reaction NiCl2* + SiI3* → NiCl* + SiClI3* on Ni/Si-terminated NiSi(010) (axes b < a < c) by rev-vdW-DF2 (remark: a reactant or product has no intact minimum; further bonds break past the saddle) -> Ni-Cl separation at the saddle point for the dissociating bond 2.66 Å, Cl···Si distance in the TS geometry (bond making) 3.14 Å, ν‡ (magnitude of the imaginary frequency, fixed slab) 89 1/cm, total net Bader charge of the adsorbed species in the TS geometry -1.59 e, ZPE correction to Ea,fwd -0.01 eV
surface reaction NiCl2(ads) → NiCl(ads) + Cl(ads) on Al/Ni-terminated NiAl(110) with 22.4 Ni adatoms per nm², slab cell with a surface area of 0.94 nm² by rev-vdW-DF2 (remark: the saddle has no imaginary mode on a rigid slab; the surface itself rearranges; the program warned about an electronic state; the layer rearranges into a higher form than its reference, and a lower one may exist; the saddle is mainly another motion than the bond's breaking) -> Ni-Cl separation at the saddle point for the dissociating bond 2.32 Å, total net Bader charge of the adsorbed species in the TS geometry -0.65 e, ZPE correction to Ea,fwd -0.01 eV